- Ru(0001) with 0.25 ML of O in hcp hollows, (2×2), band of the symmetric C-H stretch of CH3 bonded to Ru (one mode per cell) at the reacting site after the step InMe3 → InMe2* + Me*, supercell cross-section 1.0 nm²: GGA-PBEsol (remark: another conformer than in r2SCAN+rVV10; the product may have lower forms) mean length of the bonds involved in the stretch 1.111 angstrom
- α-cristobalite SiO$_2$(101) with a single-silanol density of 4.9 nm⁻², band of the symmetric C-H stretch of CH3 bonded to Si (2 modes per cell) at the reacting site after the step O-H* + SiMe3(NC4H8) → O-SiMe2(NC4H8)* + CH4, supercell cross-section 1.6 nm²: rev-vdW-DF2 (remark: the product may have lower forms) mean length of the bonds involved in the stretch 1.103 angstrom
- otherwise clean Si(001)-2×1, with its top layer of Ge, band of the symmetric Si-H stretch of SiH2 bonded to two Ge (one mode per cell) at the reacting site before the step SiH2* → SiH* + H* (bridging neighbouring atoms of two dimers in one row (Ge and Ge)), 2.4 nm² cell: r2SCAN+rVV10 mean length of the bonds involved in the stretch 1.491 angstrom, bond-projected interatomic force constant in Cartesian coordinates 16.2 eV/Å²
- β-Si$_3$N$_4$(0001) with 6.0 NH$_2$/nm² and 6.0 NH/nm², band of the antisymmetric Si-N stretch of NH bonded to two Si (one mode per cell) at the reacting site after the step N-H* + SiCl4 → N-SiCl3* + HCl, supercell cross-section 1.5 nm²: GGA-PBEsol (remark: the product may have lower forms) mean length of the bonds involved in the stretch 1.690 angstrom